Simulation summary

Crystal & System & Theory & Remark & E$_B$(C 1s) (adsorbate-free surface E$_{vac}$ = 0, calibrated to one experimental line) [eV] \\
\hline
amorphous SiO$_2$ with a surface OH density of 4.1 nm⁻² & C atom (in a molecule with no bond to the surface; bonded to 2 H and 2 C; C-C 1.52 Å) of intact adsorbed butanal, coverage 0.69 per nm² & r2SCAN ΔSCF on r2SCAN+rVV10 geometries & its lab check passed, but had no case like this; one small patch, and a learned potential made the glass; the surface is metastable, as it has a lower form; at best metastable, as a reacted form is lower & 290.46 \\